First-principles data

1. Sc₂SiTe (space group R-3m): HSE06 (remark: without scattering by electrons; metallic, and in good metals electrons carry most of the heat; the lattice part leaves out scattering by electrons, so may be too high) κe at 300 K (Wiedemann–Franz, r2SCAN) 34.00 W/(m K), lattice thermal conductivity along the a axis at 300 K from the Boltzmann transport equation with HSE06 8.28 W/(m K), BTE-calculated LTC along the b axis at 300 K using HSE06 8.28 W/(m K), c-axis κl at T = 300 K obtained by solving the BTE at the HSE06 level 8.16 W/(m K), average lattice thermal conductivity without isotope scattering at 300 K from the Boltzmann transport equation using HSE06 8.60 W/(m K), maximum directional lattice thermal conductivity κ_lat at T = 300 K (BTE with HSE06 force constants) 8.28 W/(m K)